Computed values

r2SCAN meta-GGA gives B7 F1 Mg3 O13 (R3c, No. 161) an electron effective mass of 0.77 m_e. r2SCAN shifted to the HSE06 gap predicts that Au1 Cu1 Nb2 S4 (P-3m1, No. 164) has a refractive index at 589 nm (across c) of 4.74 and a refractive index at 589 nm (along c) of 4.18. r2SCAN meta-GGA predicts that Ca2 In9 Mg1 (P4/mmm, No. 123) has a mean Bader charge (Ca) of 1.31 e, a mean Bader charge (Mg) of 1.48 e and a mean Bader charge (In) of -0.45 e. r2SCAN meta-GGA predicts that B2 O6 Pb1 Ra1 (R-3, No. 148) has a r2SCAN gap without the coupling of 2.41 eV. r2SCAN meta-GGA gives ScAgAl2 (Pnma) a resistivity times mean free path along worst axis of 124 ×10⁻¹⁶ Ω m². r2SCAN meta-GGA gives Co1 Ni2 Zn1 (Cmmm, No. 65) an interband ε2 (3 eV) of 11 and an interband ε2 (5 eV) of 6.8. r2SCAN meta-GGA gives GeSiO4 (I-4) a distance to the next valence band of 0.00 eV. r2SCAN+U predicts that O4 Sc1 V2 (I41/amd, No. 141) has a formation energy of -2.9 eV/atom.